Calculated properties

| Formula | Functional | Remark | Result |
|---|---|---|---|
| Co₂AlSi₂(011̄1)/YScO₃(001) Schottky contact | r²SCAN+rVV10 with HSE06 band edges | this method failed a lab check: a barrier's change between two metals on one substrate | φBn 2.74 eV; φBp 3.56 eV |
| GaAs0.5625P0.4375/In0.25Al0.75As0.9375P0.0625 on GaAs(001) | HSE06 + SOC | - | conduction band discontinuity ΔEc (positive if higher in In₀.₂₅Al₀.₇₅As₀.₉₃₇₅P₀.₀₆₂₅) -0.094 eV; valence band discontinuity ΔEv (positive if higher in GaAs₀.₅₆₂₅P₀.₄₃₇₅) 0.229 eV; calculated Eg(GaAs₀.₅₆₂₅P₀.₄₃₇₅) 1.672 eV; calculated Eg(In₀.₂₅Al₀.₇₅As₀.₉₃₇₅P₀.₀₆₂₅) 1.807 eV |
| PdSn3 on CdTe(001) | r2SCAN | - | areal energy density of the interface 0.33 J m-2 |
| ZrB₁₂/Si(001) metal-semiconductor junction | r2SCAN | - | areal energy density of the interface 1.26 J m-2 |